Computed values

dimer-reconstructed Si(100)-(2×1) surface with each dimer atom capped by one H, etch step (*Ge)(*Si)(*SiH)SiH + H(g) → (*Ge)(*Si)SiH2 + *SiH• (H• breaking the Si-Si dimer bond; Ge in place of one of the site's Si neighbours), simulation cell with a 1.18 nm² cross-section parallel to the surface
functional: r²SCAN+rVV10
zero-point correction to the reaction energy (from the separated reactants to the product): 0.17 eV

Ge(001)-(2×1), bare except at the reaction site, reaction I* + H* → HI(g) (recombinative desorption) at facing atoms of two dimer rows (Ge-I and Ge-H), cell cross-section 2.56 nm² parallel to the surface
functional: r²SCAN+rVV10
zero-point correction to the reaction energy (to the separated products): -0.08 eV

clean Si(001)-2×1, reaction SnCl2(g) → SnCl2* (addition to dangling bonds; the Sn atom bridges the two sites) at the two atoms of one dimer (bare Ge and bare Ge), 2.36 nm² cell
functional: r²SCAN+rVV10
zero-point correction to the reaction energy (from the separated reactants to the product): 0.03 eV

(110)-oriented ZnF2 surface, ligand transfer F* + Hhfac → hfac* + HF, which hands hfac to a top Zn atom (originally bonded to 5 F), simulation cell with a 1.65 nm² cross-section parallel to the surface
functional: r²SCAN+rVV10
remark: the product has a lower form
zero-point correction to the reaction energy (from the separated reactants to the separated products): -0.10 eV

a-SiO2 with OH:Si = 1:6 (Si36O75H6 cell), reaction Si-OH + H2O → Si-OH + H2O of one molecule with one Si-OH bond, local geometry of one site picked for a low-energy final state: 1.62 Å bond from the attacked Si (4 O ligands) to the leaving O (bound to 1 H and 1 Si, 116° apart)
functional: r²SCAN+rVV10
remark: the glass is a bond-switching model; an exchange, so it measures only a rearrangement of the glass
zero-point correction to the reaction energy (from the free gas and the empty glass, with the by-product removed to the gas): 0.01 eV

wurtzite-type ZnO(10-10), clean surface, ligand transfer O* + BBr3 → O-BBr2* + Br*, which hands Br to a top Zn atom (originally bonded to 3 O), simulation cell with a 1.34 nm² cross-section parallel to the surface
functional: r²SCAN+rVV10
zero-point correction to the reaction energy (from the separated reactants to the product): 0.03 eV

bare Ru(0001), reaction Si2H6 → SiH3* + SiH3* (dissociative adsorption), 1.01 nm² cell
functional: r²SCAN+rVV10
remark: other bonds change too
zero-point correction to the reaction energy (from the separated reactants to the product): -0.10 eV

a-Si3N4, reaction Si-N + HCl → Si-Cl + H-N of one molecule with one Si-N bond, representative scissile bond of 1.68 Å, attacked Si center 4-fold coordinated by N, departing N 3-fold by Si, angled 126° and 137° from that bond
functional: r²SCAN+rVV10
remark: a learned potential made the glass; other bonds change too; the molecule splits at another bond first; the attacked bond doesn't fully break
zero-point correction to the reaction energy (from the free gas and the empty glass): 0.19 eV

Pt(111) with a terrace Cl coverage of 5.6 nm⁻², etch step *PtCl + *Cl → PtCl2(g) (the Pt is an adatom, and takes Cl from the terrace), simulation cell with a 1.07 nm² cross-section parallel to the surface
functional: r²SCAN+rVV10
remark: its electronic state is in doubt; the open-shell product is less sure
zero-point correction to the reaction energy (to the separated products): -0.02 eV

clean α-Al2O3(0001) surface, etch step HF(g) → F (on 1 Al) + H (on 1 O) (HF splitting its H-F bond, starting over Al and O), simulation cell with a 1.37 nm² cross-section parallel to the surface
functional: r²SCAN+rVV10
zero-point correction to the reaction energy (from the separated reactants to the product): 0.12 eV

bare β-Ga2O3(010), ligand transfer O* + NbF5 → O-NbF4* + F*, which hands F to a top Ga atom (originally bonded to 3 O), 1.37 nm² cell
functional: r²SCAN+rVV10
remark: the surface is metastable, as it has a lower form
zero-point correction to the reaction energy (from the separated reactants to the product): 0.04 eV

fluorinated (-111)-oriented slab of monoclinic HfO2 with 18.3 × 10¹⁴ fluorine atoms per cm², ligand transfer F* + NbCl5 → Cl* + NbFCl4, which hands Cl to a top Hf atom (originally bonded to 5 F and 3 O), simulation cell with a 1.31 nm² cross-section parallel to the surface
functional: r²SCAN+rVV10
remark: the product has a lower form; the starting site has a lower form; the surface is metastable, as it has a lower form
zero-point correction to the reaction energy (from the separated reactants to the separated products): -0.01 eV